Calculated properties

wet-etch step in which aqueous F⁻ breaks the Si-Cl bond of Si(SiH3)3-Cl (a model cluster for silicon previously etched with a halogen), no further explicit waters, etchant at 1 mol/L, direct path with no adduct
functional: ωB97M-V/SMD//B3LYP-D4
remark: this method missed its lab check; no saddle was found, so a constrained structure stands in for it; with so few waters the separated reactants lie too high, so the etchant seems too reactive
electronic energy of the transition state relative to the separated reactants (Si-F forms and Si-Cl breaks): -8.5 kJ/mol

amorphous SiO2 surface bearing 4.1 OH groups per nm², reaction O-H* + Ru(EtCp)2 → O-Ru(EtCp)* + EtCpH (Ru(EtCp)2 = bis(ethylcyclopentadienyl)ruthenium) at a full inhibitor layer of trimethoxy(phenyl)silane (bound by SiPh(OMe)3 + H* → SiC8H11O2* + CH4O; 2.1 per nm²), less one molecule per cell,, at a gas pressure of 10 Pa, in a 1.45 nm² simulation cell
functional: transition-state theory on r2SCAN+rVV10
remark: not checked against measurements; one patch of a glass that a learned potential made; the product can fall back, so it assumes a further step that takes 1 s; the reference layer relaxed to a lower form; the slab has a lower form; with estimated vibrations
log10(net TOF / s⁻¹) at 150 °C, without competing reactions: -18.5
log10(net TOF / s⁻¹) at 250 °C, without competing reactions: -17.6
log10(net TOF / s⁻¹) at 350 °C, without competing reactions: -15.1

6-atom zinc nucleus on the surface of monolayer WSe2, adsorption only, no surface reaction
functional: DFT (PBEsol)
remark: the same calculation in r2SCAN+rVV10 missed its lab check; a larger cell may hold a lower, longer shape
energy of the heaped or upright form less the flat-lying form: 0.24 eV

polar orthorhombic (Pca21) HfO2 with Te on 3.12% of the cation sites, stress-free, one quasi-random Hf31TeO64 cell, single domain, axis 1 the long one and 3 along the polarization as counted from fluorite
functional: r2SCAN+rVV10
remark: not checked against measurements
stiffness tensor element c11: 402 GPa
stiffness tensor element c22: 407 GPa
stiffness tensor element c33: 397 GPa
stiffness tensor element c23: 132 GPa
stiffness tensor element c13: 119 GPa
stiffness tensor element c12: 158 GPa

ring cleavage of surface-bound cyclo[C(CH2CH3)(O)CHCHCHCHCH] to give the open-chain species CH3CH2C(O)CHCHCHCHCH* on Mo(110)
functional: RPBE//rev-vdW-DF2
barrier height from the adsorbed reactant to the transition state: 0.51 eV

conversion of surface-bound Me-amd and CH3OH into surface-bound HMe-amd and CH3O on ruthenium (10-11), HMe-amd: N,N'-dimethylacetamidine, Me-amd: N,N'-dimethylacetamidinate
functional: optB88-vdW//rev-vdW-DF2
remark: the same calculation in rev-vdW-DF2 missed its lab check
activation energy E_a (reference: reactants adsorbed separately): 0.36 eV

O-vacancy defect near the interface between Al2O3 and GaN(0001), 3.1 Å into amorphous Al2O3 from interface 1 (Ga face, (0001), of GaN), site bonded to 3 Al
functional: TASK
remark: one site in one model; not converged with the cell's size; a lower structure may be missing; the same calculation in HSE06 missed its lab check
thermodynamic charge-state transition energy (+2/0) from the valence band top of GaN: 2.52 eV

oxygen vacancy in amorphous In–Ga–Zn–O (In:Ga:Zn = 3:1:1), 168-atom model no. 3, E_F = E_CBM, chemical potential from ½O2
functional: DD-PBE0
remark: a learned potential made the glass; not checked against measurements
formation energy of the most favorable site in the +2 charge state: 2.40 eV
formation energy of the most favorable site in the 0 charge state: 2.22 eV

a single Mo adatom on Si(111), with one CH3 on each top Si atom, unreacted with the surface
functional: HSE06+D3(BJ)//r2SCAN+rVV10
remark: the same calculation in r2SCAN+rVV10 missed its lab check; an atom lies within the surface
adatom binding energy E_b, free-atom reference (positive = bound): 1.97 eV

gaseous TaCl4(OH)⁻, doublet, anion of: tetrachloro(hydroxo)tantalum
functional: ωB97X-D3(BJ)
max. Hirshfeld spin on any one Cl atom: 0.07
Hirshfeld spin population of the OH ligand: 0.00

Pmmn Cu3Al(100) with one adsorbed C atom per cell, 92 Å² surface cell, with the a axis shorter than b
functional: PBEsol + Boltzmann transport
remark: the same calculation in r2SCAN missed its lab check on pure metals
diffuse scattering fraction 1 - p (0 for specular scattering): 0.545
one surface's contribution to (ρ − ρ_0)d in a thick film, averaged over all current directions: 8.80 μΩ cm nm
(ρ − ρ_bulk)·d per surface of a thick film, current parallel to [001]: 7.88 μΩ cm nm
(ρ − ρ_bulk)·d per surface of a thick film, current parallel to [010]: 9.72 μΩ cm nm
diffuse scattering cross section per defect: 41.0 Å²
added resistivity × thickness versus the clean surface, scaled to one defect per nm²: 6.62 μΩ cm nm

F at the Σ = 9 (221)[1-10] symmetric tilt grain boundary in fcc Cu, substitutional (Cu replaced), solute loading 2.61 atoms per nm²
functional: r2SCAN meta-GGA
nearest-neighbor F-Cu distance (shortest): 2.01 Å
Bader charge q_B of the F impurity: -0.76 e
segregation-induced normal expansion of the grain boundary, relative to the undecorated boundary: 0.00 Å

β-gallium sesquioxide, interstitial Mn (Mn_i) diffusion, path: the lowest for long-range travel along one line, charge +3
functional: DFT (PBEsol)
remark: a rival form or path lies close; not checked against measurements
ΔV_m (> 0 if the migration barrier rises under compression): -1.2 Å3

AlCp adsorbed on Al-terminated θ-CuAl2(001)
functional: r2SCAN+rVV10//rev-vdW-DF2
remark: the same calculation in rev-vdW-DF2 missed its lab check on binding energies
harmonic-oscillator adsorption free energy at 10 Pa, 200 °C: -0.36 eV
harmonic-oscillator adsorption free energy at 10 Pa, 300 °C: -0.12 eV
harmonic-oscillator adsorption free energy at 10 Pa, 400 °C: 0.11 eV

amorphous Al2O3 surface bearing 7.2 OH groups per nm², reaction O-[C3H9Si]* + WCl5 → O-WCl4* + [C3H9Si]Cl at a full inhibitor layer of (dimethylamino)trimethylsilane (bound by SiMe3(NMe2) + H* → SiC3H9* + C2H7N; 2.7 per nm²), less one molecule per cell,, at a gas pressure of 10 Pa, in a 1.11 nm² simulation cell
functional: transition-state theory on rev-vdW-DF2//r2SCAN+rVV10
remark: not checked against measurements; one patch of a glass that a learned potential made; the slab has a lower form; with estimated vibrations
log10(net TOF / s⁻¹) at 250 °C, without competing reactions: -4.1
log10(net TOF / s⁻¹) at 400 °C, without competing reactions: -3.4
log10(net TOF / s⁻¹) at 550 °C, without competing reactions: -3.0

TiAl (titanium monoaluminide) (P4/mmm), freestanding [100]-oriented nanowire, 0.85 nm in diameter,, indices of the four-atom cell, 14 atoms per repeat, as Al7Ti7
functional: r2SCAN meta-GGA
broken-bond fraction of the ideal bulk-truncated structure (bulk bonds ≤ 3.37 Å): 33 %
proportion of under-coordinated atoms in the unrelaxed, as-cut geometry: 86 %

elementary step CH3OH* + * → CH2OH* + H* on tetragonal WSi2(112) with Si termination
functional: rev-vdW-DF2
d_TS(C-H), breaking bond: 2.26 Å
transition-state imaginary-mode wavenumber with immobile slab atoms, sign dropped: 230 cm-1
transition-state net Bader charge of the adsorbate: -0.35 e
ZPE correction to the forward barrier: -0.20 eV

gaseous C7H7 (SMILES Cc1cc[c]cc1)
functional: ωB97M-V//ωB97X-D3(BJ)
remark: not checked against measurements
electron affinity E(optimized neutral) − E(optimized anion): 1.09 eV

gas-phase dissociative ionization e⁻ + GeCl4(PMe3) → GeCl4⁺ + PMe3 + 2 e⁻
functional: ωB97M-V//ωB97X-D3(BJ)
remark: not checked against measurements
reaction threshold energy from thermochemistry at 0 K: 11.69 eV

a-Si3N4 slab terminated by NH2 (4.3 nm⁻²) and NH (4.3 nm⁻²), reaction C2H2N3* + H* → triazole at a full inhibitor layer of 1,2,4-triazole (bound by triazole + NH2* → C2H2N3* + NH3; 3.4 per nm²), in-plane cell area 1.16 nm²
functional: transition-state theory on ωB97M-V//r2SCAN+rVV10
remark: r2SCAN+rVV10 missed its lab check on layers' densities and losses; a higher saddle may lie on the way; its edge-sharing tetrahedra may be unusually reactive; one patch of a glass that a learned potential made; the slab has a lower form
activation energy of the forward reaction from the local Arrhenius slope at 250 °C: 1.74 eV
log10 of the forward rate constant in s⁻¹ at 250 °C: -4.2
log10 k_r (reverse reaction, k_r in s⁻¹) at 250 °C: 12.8

pair of neutral O and Nb atoms in vacuum, lowest-lying state found, measured from the free-atom dissociation limit
functional: scalar-relativistic r2SCAN
remark: not checked against measurements
pair interaction energy at an interatomic distance of 0.15 Å: 10769.5 eV
pair interaction energy at an interatomic distance of 0.2 Å: 6335.0 eV
pair interaction energy at an interatomic distance of 0.25 Å: 4001.0 eV
pair interaction energy at an interatomic distance of 0.3 Å: 2621.8 eV
pair interaction energy at an interatomic distance of 0.35 Å: 1780.9 eV
pair interaction energy at an interatomic distance of 0.4 Å: 1253.0 eV

gas-phase dissociative electron attachment e⁻ + Ti(OtBu) → Ti⁻ + OtBu
functional: B2GP-PLYP-D3(BJ)//ωB97X-D3(BJ)
remark: not checked against measurements; a ground state's spin is unsure; spin-contaminated
reaction threshold energy from thermochemistry at 0 K: 4.09 eV

ZrO2 (P42/nmc), tetragonal structure, in shear on (010) along [001], other stresses relaxed
functional: DFT (PBEsol)
Cauchy shear stress τ under 5.7% shear deformation: 1.02 GPa
Cauchy shear stress τ under 6.1% shear deformation: 0.97 GPa
Cauchy shear stress τ under 7% shear deformation: 0.86 GPa

gaseous SnMe3(SiMe3)⁺, doublet, cation of: trimethyl(trimethylsilyl)tin
functional: ωB97X-D3(BJ)
Hirshfeld charge of the tin atom: 0.56 e
Hirshfeld partial charge on each Me ligand: -0.01 e
Hirshfeld charge on the trimethylsilyl ligand: 0.49 e
Hirshfeld atomic spin population of tin: 0.32
spin population (Hirshfeld) of each Me ligand: 0.05
Hirshfeld spin population on the trimethylsilyl ligand: 0.52

ruthenium adatom on a (211)-oriented, Ru/Si-terminated surface of CsCl-structure RuSi, unreconstructed
functional: RPBE
remark: the same calculation in r2SCAN missed its lab check on pure metals' adatoms; its lowest form is Ru on Si's site plus Si adatom; a lower path may exist; uses lower magnetic states in which it wasn't relaxed; this ideal face wouldn't be stable in equilibrium
migration energy E_m for motion across [01-1]: 1.68 eV
Arrhenius activation energy for diffusion (formation + migration) at right angles to [01-1], stoichiometric material at 300 °C: 3.54 eV
E_TS − E(lowest metastable state) on the migration path across [01-1]: 1.60 eV

amorphous In-Ga-Zn oxide (In:Ga:Zn = 1:1:2), Zn atom (bonded to 5 O at 1.90 to 2.19 Å), defect-free, quenched sample 4
functional: HSE06 on r2SCAN geometries
remark: such values missed their lab check; a learned potential made the glass
⁶⁷Zn quadrupole coupling constant (C_Q): -24.2 MHz

4H-carborundum, complex of a B atom occupying a Si lattice site and C on the Si site, 4H polytype, charge +1, C1 symmetry, local vibrational mode: the 3rd highest of 5 found about its light atoms, mostly of atoms other than the defect's C and B, in a phonon gap
functional: PBEsol at r2SCAN's lattice
remark: its lab check passed, but had no case like this; the structure may be metastable in r2SCAN; the structure changed as it relaxed; further local modes may be missing
harmonic frequency: 667 cm-1

bare W(110), Mo(CO)6 adsorbed on a full inhibitor layer of butylamine (bound by BuNH2 → C4H10N* + ½ H2; 6.1 per nm²), 1.48 nm² cell
functional: r2SCAN+rVV10
remark: not checked against measurements
adsorption energy of the intact molecule, negative when bound: -0.34 eV

interstitial H in amorphous In-Ga-Zn oxide (In:Ga:Zn = 2:2:1), charge -1, with H bonded to In at 1.86 Å, In at 2.00 Å, and 2.58 Å from the nearest O
functional: r2SCAN meta-GGA
remark: a learned potential made the glass; this method's wavenumbers just missed their lab check
ω_max of H (harmonic): 1542 cm-1
Bader charge on H: -0.48 e

gas-phase dissociative ionization e⁻ + Hf(OEt)4 → Hf(OEt)3 + OEt⁺ (rearranged) + 2 e⁻
functional: r2SCAN-D4//ωB97X-D3(BJ)
remark: not checked against measurements
reaction threshold energy from thermochemistry at 0 K: 11.27 eV

monoclinic (P21/c) HfO2 with Ti on 12.5% of the cation sites, clamped to the polar phase's (111) plane at -2% biaxial strain, in its own lowest orientation, one quasi-random Hf28Ti4O64 cell
functional: DFT-LDA
remark: not checked against measurements; the monoclinic phase is strongly distorted
mean static dielectric constant at fixed strain: 23.5
clamped static ε_⊥, with the long axis at approx. 55° and the twofold axis at approx. 55° to the film normal and the normal within its acute angle: 22.8
mean electronic dielectric constant: 5.25
lowest principal low-frequency permittivity at constant strain, electronic plus ionic: 15.8
intermediate principal low-frequency dielectric constant at constant strain, ionic plus electronic: 22.1
highest principal static k value at fixed strain: 32.6

gas-phase silylation MoO2(acac)2 + SiH4 → MoO2(SiH3)(acac) + Hacac, Hacac: acetylacetone (enol), acac: acetylacetonate
functional: ωB97X-D3(BJ) (ωB97X-V for some structures)
ΔS‡(298 K, 1 bar) relative to separated reactants on the singlet surface: -139.2 J/(mol K)
zero-point energy correction to the activation enthalpy from separated reactants (singlet pathway): -2.1 kJ mol⁻¹